At the DFT-HSE06 level, MnMg₂O₃ (space group P2/c) shows a calculated energy gap of 3.97 eV.